First-principles data

crystal & system & theory & F-H distance (breaking bond) [Å] & F-H Mayer bond order (breaking bond) & Rh-F distance (forming bond) [Å] & Rh-F Mayer bond order (forming bond) & Rh-H distance (forming bond) [Å] & Rh-H Mayer bond order (forming bond) \\
\hline
transition state of the gas-phase oxidative addition RhCp + HF → RhHCpF & singlet PES & ωB97X-D3(BJ) & 1.20 & 0.44 & 2.13 & 0.32 & 1.64 & 0.52 \\